Simulation summary

Crystal, System, Functional, Remark, Result
"TiN(111), with a full layer of O in the places of the next N, and H on one O in three", "O atom (in C4H8O; bonded to C, and to 3 Ti of the surface) of reacted butanal (turned into C4H9O2 (with OH from the slab, on Ti)), coverage 1.08 per nm²", r2SCAN on r2SCAN+rVV10 geometries, an idealized termination; other products may be lower, "Bader charge of O (ground state) -1.22 e; Bader charge of O (with the core hole, counting its charge) -0.77 e; adsorbate's gain of Bader electrons with the core hole (which overstates the charge transfer) 0.45"
a-Ga-Zn-O (cation ratio Ga:Zn = 5:1), "Ga atom (bonded to 5 O; 2.52 Å from the defect) at interstitial H (charge +1; as a hydroxyl; nearest metals Ga at 2.5 Å, Ga at 2.5 Å, Zn at 2.5 Å, Zn at 2.5 Å and Ga at 2.6 Å)", r2SCAN, such values missed their lab check; a learned potential made the glass; includes a lasting rearrangement of the glass, quadrupole coupling C_Q of ⁷¹Ga -23.8 MHz; field-gradient asymmetry η 0.71
"1.56 at.% Ga-substituted Ge (Fd-3m, impurity density 6.8×10²⁰ cm⁻³)", "periodic array of neutral dopants, at the undoped r2SCAN lattice, no spin-orbit coupling, conduction band edge taken at L", LAK on r2SCAN geometries, the same calculation in HSE06 missed its lab check, calculated change in the band gap (undoped host with as many holes in jellium) 0.003 eV; rise of the absorption edge (undoped host with as many holes in jellium) 0.592 eV; optical effective mass (undoped host with as many holes in jellium) 0.297 m_e; unscreened plasma energy (undoped host with as many holes in jellium) 1.78 eV
the gas-phase protolysis SiHCl3 + CH3OH → SiHCl2OCH3 + HCl, -, transition-state theory with Eckart tunneling on ωB97M-V//ωB97X-D3(BJ), this method missed its lab check on rates, "log10 of the reaction probability per collision (100 °C, high-pressure limit) -12.0; log10 of the reaction probability per collision (200 °C, high-pressure limit) -10.6; log10 of the reaction probability per collision (300 °C, high-pressure limit) -9.7; log10 of the reaction probability per collision (400 °C, high-pressure limit) -9.0"
CCHCCHCHCHCO(ads) → CCHCHCHCCHC(ads) + O(ads) on the Rh(111) surface, -, r2SCAN+rVV10//rev-vdW-DF2, not checked against measurements; the slab's lower magnetic state isn't used, reaction energy (each species adsorbed separately) -0.18 eV
the aqueous cleavage of the Ge-N bond of Ge(OH)3-NHGe(OH)3 (a cluster model of the oxidised surface of a nitride of Ge) by HCl, "3 further explicit waters, etchant at 1 mol/L, its parts already together, associative path", PBE0-D3(BJ)/SMD//B3LYP-D4, this method missed its lab check, "Gibbs energy of the reactant complex relative to the separated reactants (25 °C) -15.6 kJ/mol; Gibbs energy of the first transition state relative to the separated reactants (Ge-Cl forms, 25 °C) 3.3 kJ/mol; Gibbs energy of the intermediate relative to the separated reactants (adduct, 25 °C) -21.2 kJ/mol; Gibbs energy of the second transition state relative to the separated reactants (Ge-N breaks, 25 °C) 9.7 kJ/mol; Gibbs energy of the product complex relative to the separated reactants (25 °C) -19.1 kJ/mol"
monoclinic HfO2, "phosphorus substituting for oxygen, on the O site with 4 Hf neighbours at a mean 2.20 Å, net spin 1 μB at charge +4 and 0 μB at charge +3", HSE06, it has rearranged away from the named sites; one charge is never the lowest (negative U); the host also self-traps holes; such energies were too low in their lab check, vertical emission energy if radiative (hole capture at charge +3) 0.77 eV; vertical photoionization energy (hole release from charge +4) 2.68 eV
amorphous indium gallium zinc oxide with an atomic ratio of In:Ga:Zn = 1:1:2, "In atom (bonded to 5 O and 1 H; to 5 O without the defect; 2.14 Å from the defect) at an O vacancy holding one H (charge -1; as H on metal; the missing O was bonded to 1 In and 2 Zn; nearest metals Zn at 1.6 Å, Zn at 1.9 Å, In at 2.0 Å, Zn at 3.0 Å and Zn at 3.1 Å)", HSE06 on r2SCAN geometries, "such values missed their lab check, which had only other elements; a learned potential made the glass; it may ionize in a larger cell; metals trap two of the electrons, and in HSE06 such forms are almost never as stable as charge +1; the sign means little, as η is near 1", quadrupole coupling C_Q of ¹¹⁵In 265 MHz
Mo(110) with a half-monolayer (2×1) array of O adatoms in 3-fold hollow positions, "reaction SiMe3(NMe2) → SiMe3* + NMe2* (dissociative adsorption), 1.12 nm² cell", RPBE//r2SCAN+rVV10, r2SCAN+rVV10 missed its lab check on barriers, activation barrier (from the adsorbed state) 0.93 eV; transition-state energy (relative to the separated reactants) 1.84 eV; reverse barrier 1.34 eV; overall barrier (largest rise from any state to a later one) 1.84 eV
"amorphous Si2N2O with 1.7 NH2, 3.4 OH and 3.4 NH per nm²", "recoil ejection of NH2 from the surface, kick along the outward normal to the group NH2 as a whole, which has 1 N-Si bond to the surface and whose N lies 0.66 Å below the highest atom, 1.18 nm² cell at 0 K", r2SCAN molecular dynamics, not checked against measurements; a learned potential made the glass, outward kinetic energy left to the NH2 once it has escaped (estimated after a recoil of 5.7 eV) 0.02 eV; outward kinetic energy left to the NH2 once it has escaped (estimated after a recoil of 6.014 eV) 0.38 eV; outward kinetic energy left to the NH2 once it has escaped (estimated after a recoil of 7.265 eV) 1.67 eV
product complex of the gas-phase silylation ScCp3 + SiH4 → Sc(SiH3)Cp2 + CpH, singlet, ωB97M-V//ωB97X-D3(BJ), not checked against measurements, enthalpy at 298 K relative to the separated reactants 49.2 kJ/mol
gas-phase dissociative ionization e⁻ + NMe3 → CH2NMe2 + H⁺ + 2 e⁻, parent molecule: trimethylamine, r2SCAN-D4//ωB97X-D3(BJ), -, thermochemical threshold energy at 0 K 17.30 eV
H-terminated Si(001)-(2×1) under +3.0% in-plane strain, "reaction Si2H6(g) + H* → SiH3* + SiH4(g) (exchange with a surface group; the molecule's Si atom gives one of its own H atoms to the leaving group, and takes the surface's) at a surface Si atom, 2.51 nm² cell", transition-state theory on HSE06-D3(BJ)//r2SCAN+rVV10, not checked against measurements, "log10 of the rate of crossing the barrier in s⁻¹ (from the gas at 1 Torr, per free site, 400 °C) -7.5; log10 of the rate of crossing the barrier in s⁻¹ (from the gas at 1 Torr, per free site, 600 °C) -5.1; log10 of the rate of crossing the barrier in s⁻¹ (from the gas at 1 Torr, per free site, 800 °C) -3.5; log10 of the rate of crossing the barrier in s⁻¹ (from the gas at 1 Torr, per free site, 1000 °C) -2.4; log10 of the rate constant of crossing the barrier in s⁻¹ (from the adsorbed state, 400 °C) -0.8; log10 of the rate constant of crossing the barrier in s⁻¹ (from the adsorbed state, 600 °C) 2.3"
amorphous indium gallium zinc oxide with an atomic ratio of In:Ga:Zn = 5:1:6, "O atom (bonded to 1 Ga and 3 Zn; 2.75 Å from the defect) at an O vacancy holding one H (charge +1; as H on metal; the missing O was bonded to 1 In, 1 Ga and 1 Zn; nearest metals Ga at 1.8 Å, In at 2.0 Å, Zn at 2.8 Å, In at 3.4 Å and Zn at 3.7 Å)", r2SCAN, such values missed their lab check; a learned potential made the glass, quadrupole coupling C_Q of ¹⁷O 4.15 MHz; field-gradient asymmetry η 0.50
CsCl-type RuAl, vanadium substituting for ruthenium, r2SCAN, not checked against measurements, relaxation volume 2.3 Å³; slope of the formation energy with tensile biaxial strain in the (001) plane -34 meV/%; slope of the formation energy with tensile strain under uniaxial stress along [100] -12 meV/%
gas-phase reaction TiCpCl3 → TiCl3 + Cp, -, optB88-vdW//PBE0-D3(BJ), not checked against measurements, reaction enthalpy at 298 K 324.7 kJ/mol